Simulation summary

Q: What does HSE06 give for a neutral Zr vacancy in a sheet of Zr3TiS8 (36-atom cell)?
A: The electron affinity χ is 5.18 eV.

Task: estimate the HSE06 result for the (001) facet of Na₃NbSe₄ (sodium niobium selenide) (I4̄3m) (11.0 Å film).
Answer: electron affinity χ 4.11 eV